Computed values

[r2SCAN+rVV10] clean GaAs(001)-β2(2×4), reaction PH2C(CH3)3(g) → PHC(CH3)3* + H* (dissociative adsorption; PHC(CH3)3 goes to the Ga atom and H to the As atom) at a threefold atom at the trench's edge and the dimer atom that it bears (bare Ga and bare As), 2.55 nm² cell: TS distance between the P and Ga atoms that become bonded = 2.36 angstrom, TS distance between the H and As atoms that become bonded = 1.77 angstrom, TS bond length of the P–H bond that is cleaved = 1.79 angstrom, lower bound on the imaginary frequency of the transition state = 728 cm⁻¹